Computed values

PBE run on molybdenum tungsten iron germanide Mo2WFe3Ge2 (Pmm2) finished: E_form = 0.10 eV atom⁻¹
PBE+D3(BJ) run on HfSeTe (P3m1) finished: E_form = -1.07 eV atom⁻¹
r2SCAN+rVV10 run on ordered W0.25Mo0.75Se0.25Te1.75 (P3m1) finished: E_form = -0.30 eV atom⁻¹
PET-OMat-S (machine-learned potential) run on In4Ga4As4BiSb3 (R3m) finished: E_form = -0.17 eV atom⁻¹
PBE run on Pt2GeCO2 (Pc) (remark: doubtful: it includes the strain energy of another functional's geometry) finished: E_form = -0.33 eV atom⁻¹
PBE run on chalcopyrite ZnSiP2 finished: E_form = -0.34 eV atom⁻¹; vs expt.: formation enthalpy = -123.9 kJ/mol
LDA run on vacancy-ordered double perovskite Cs2PtI6 finished: E_form = -1.21 eV atom⁻¹
PBEsol+D3(BJ) run on potassium strontium calcium phosphide K5SrCaP3 (I-4m2) (remark: doubtful: it includes the strain energy of another functional's geometry) finished: E_form = -0.54 eV atom⁻¹
PBE run on gallium scandium oxide GaScO3 (C2/m) finished: E_form = -2.71 eV atom⁻¹
rSCAN run on PbGeSi6C6Sn2 (Pm) (remark: doubtful: it includes the strain energy of another functional's geometry) finished: E_form = 0.37 eV atom⁻¹
revPBE run on ordered Sc0.6Al0.3In0.1N (Amm2) (remark: doubtful: it includes the strain energy of another functional's geometry) finished: E_form = -1.20 eV atom⁻¹
PET-MAD-S 1.6 (machine-learned potential) run on Nb2SiN (Amm2) finished: E_form = -0.61 eV atom⁻¹
PBEsol run on zinc cadmium tin oxide Zn2CdSn3O6 (Cm) finished: E_form = -1.31 eV atom⁻¹
WC run on Ti-Ta-Mo compound TiTa3Mo4 (Cmm2) (remark: doubtful: it includes the strain energy of another functional's geometry) finished: E_form = -0.07 eV atom⁻¹
PET-MAD-S 1.6 (machine-learned potential) run on ordered Na0.5K0.5Cl (Cmcm) finished: E_form = -2.01 eV atom⁻¹
SCAN run on Al2GaP2As (P3m1) (remark: doubtful: it includes the strain energy of another functional's geometry) finished: E_form = -0.60 eV atom⁻¹
MS2 run on Mg2AlNbO6 (R3) (remark: doubtful: it includes the strain energy of another functional's geometry) finished: E_form = -2.85 eV atom⁻¹
MACE-MPA-0+D3(BJ) (machine-learned potential) run on hexagonal Li3P finished: E_form = -0.76 eV atom⁻¹
LDA run on 1T-TiSe2, 2D sheet, 1-layer finished: E_form = -1.12 eV atom⁻¹
PBEsol run on Au3PS3 (R3c) finished: E_form = -0.05 eV atom⁻¹
PBE+D3(BJ) run on platinum thallium bismuth iodide Pt4Tl2Bi3I3 (Cm), 2D sheet, 1-layer finished: E_form = -0.12 eV atom⁻¹
PBEsol run on ordered Zr0.5Ti0.5Si2 (Pmmn) (remark: doubtful: it includes the strain energy of another functional's geometry) finished: E_form = -0.71 eV atom⁻¹
r2SCAN+rVV10 run on CdBrI (P3m1) (remark: doubtful: it includes the strain energy of another functional's geometry) finished: E_form = -1.08 eV atom⁻¹
PBE run on CdSnSiGeO7 (P1) (remark: doubtful: it includes the strain energy of another functional's geometry) finished: E_form = -1.80 eV atom⁻¹
MS2 run on Ta5Nb3C2N2 (Pm) (remark: doubtful: it includes the strain energy of another functional's geometry) finished: E_form = -0.72 eV atom⁻¹
SevenNet-l3i5 (machine-learned potential) run on tetragonal WSi2 finished: E_form = -0.36 eV atom⁻¹; vs expt.: formation enthalpy = -0.32043 eV/atom (298 K)
PBE+D3 run on beta-InSe (P63/mmc), sheet, 1 layer (remark: doubtful: it includes the strain energy of another functional's geometry) finished: E_form = -0.50 eV atom⁻¹
LAK run on Al4AsP2Sb (Cm) (remark: doubtful: it includes the strain energy of another functional's geometry) finished: E_form = -0.53 eV atom⁻¹
r2SCAN+SOC run on La-Au-Sn compound La3Au4Sn4 (Immm) (remark: doubtful: it includes the strain energy of another functional's geometry) finished: E_form = -0.82 eV atom⁻¹
rSCAN run on Cd3In2SiO8 (Cm) (remark: doubtful: it includes the strain energy of another functional's geometry) finished: E_form = -1.75 eV atom⁻¹
r2SCAN run on SnSiO4 (Pnc2) finished: E_form = -2.23 eV atom⁻¹
PBE+D3(BJ) run on SnPb3I8 (P-3m1) finished: E_form = -0.91 eV atom⁻¹